The reaction N (adatom) + As (top layer) → N (top layer) + As (adatom) (incorporation of an adatom) on clean (110) surface of GaAs (1.35 nm² cell) was studied in r2SCAN+rVV10 (remark: not checked against measurements; includes a rearrangement of the surface), where its incorporation energy (negative if favourable) equals -0.77 eV.
Within HSE06-D3(BJ)//r2SCAN+rVV10, the reaction Sb (adatom) + As (top layer) → Sb (top layer) + As (adatom) (incorporation of an adatom) on clean (110) surface of InAs (1.57 nm² cell) (remark: not checked against measurements) is found to have an incorporation energy (negative if favourable) of 0.30 eV.
The reaction As (adatom) + Sb (top layer) → As (top layer) + Sb (adatom) (incorporation of an adatom) on clean (110) surface of GaSb (1.58 nm² cell) was studied in HSE06-D3(BJ)//r2SCAN+rVV10 (remark: not checked against measurements; includes a rearrangement of the surface), where its incorporation energy (negative if favourable) equals -0.26 eV.
The reaction Te (adatom) + P (top layer) → Te (top layer) + P (adatom) (incorporation of an adatom) on clean InP(110) (1.47 nm² cell) was studied in rev-vdW-DF2//r2SCAN+rVV10 (remark: not checked against measurements), where its incorporation energy (negative if favourable) equals 0.12 eV.
The reaction Mg (adatom) + Ga (top layer) → Mg (top layer) + Ga (adatom) (incorporation of an adatom) on clean (110) surface of GaSb (1.58 nm² cell) was studied in RPBE//r2SCAN+rVV10 (remark: not checked against measurements; includes a rearrangement of the surface), where its incorporation energy (negative if favourable) equals -0.26 eV.